Computed values

r²SCAN, static, by perturbation theory predicts that Al3Na4Ge3O12Br sodalite has a static powder d_eff of 0.59 pm/V and a largest static nonlinear optical coefficient d for parallel polarisations of 0.81 pm/V.
r²SCAN, static, by perturbation theory gives CdLiBS3 [#9] a static powder d_eff of 12.33 pm/V and a largest static nonlinear optical coefficient d for parallel polarisations of 22.71 pm/V.
r²SCAN, static, by perturbation theory gives Zn5As2S10 [#21] a static powder d_eff of 14.50 pm/V and a largest static nonlinear optical coefficient d for parallel polarisations of 19.81 pm/V.
r²SCAN, static, by perturbation theory predicts that NbSI2 [#5] has a static powder d_eff of 31.21 pm/V and a largest static nonlinear optical coefficient d for parallel polarisations of 51.96 pm/V.
r²SCAN, static, by perturbation theory predicts that ordered GaTe0.5Se0.5 [#160] has a static powder d_eff of 34.02 pm/V and a largest static nonlinear optical coefficient d for parallel polarisations of 47.25 pm/V.
r²SCAN, static, by perturbation theory predicts that RbSbS2 [#9] has a static powder d_eff of 9.14 pm/V and a largest static nonlinear optical coefficient d for parallel polarisations of 20.35 pm/V.
r²SCAN, static, by perturbation theory gives Cs2TeSe2 [#36] a static powder d_eff of 219.57 pm/V and a largest static nonlinear optical coefficient d for parallel polarisations of 362.93 pm/V.
r²SCAN, static, by perturbation theory gives WNb3PbRbO12 [#160] a static powder d_eff of 17.74 pm/V and a largest static nonlinear optical coefficient d for parallel polarisations of 22.92 pm/V.
r²SCAN, static, by perturbation theory predicts that ordered Ta0.5Nb0.5OI2 [#1] has a static powder d_eff of 14.43 pm/V and a largest static nonlinear optical coefficient d for parallel polarisations of 24.41 pm/V.
r²SCAN, static, by perturbation theory predicts that ordered Ga2Te1.5Se1.5 [#1] has a static powder d_eff of 69.32 pm/V and a largest static nonlinear optical coefficient d for parallel polarisations of 133.18 pm/V.
r²SCAN, static, by perturbation theory gives Cd2BF4As [#122] a static powder d_eff of 5.68 pm/V and a largest static nonlinear optical coefficient d for parallel polarisations of 7.76 pm/V.
r²SCAN, static, by perturbation theory gives Rb2Mo3O12Te [#146] a static powder d_eff of 14.61 pm/V and a largest static nonlinear optical coefficient d for parallel polarisations of 25.32 pm/V.
r²SCAN, static, by perturbation theory predicts that BiPSe3 [R3c] has a static powder d_eff of 123.76 pm/V and a largest static nonlinear optical coefficient d for parallel polarisations of 198.34 pm/V.
r²SCAN, static, by perturbation theory predicts that H3PO2 [#5] has a static powder d_eff of 0.78 pm/V and a largest static nonlinear optical coefficient d for parallel polarisations of 1.16 pm/V.
r²SCAN, static, by perturbation theory predicts that HgAgAsF6 [#149] has a static powder d_eff of 23.80 pm/V and a largest static nonlinear optical coefficient d for parallel polarisations of 34.49 pm/V.
r²SCAN, static, by perturbation theory gives Zn6B2F9As3 [#157] a static powder d_eff of 6.91 pm/V and a largest static nonlinear optical coefficient d for parallel polarisations of 10.00 pm/V.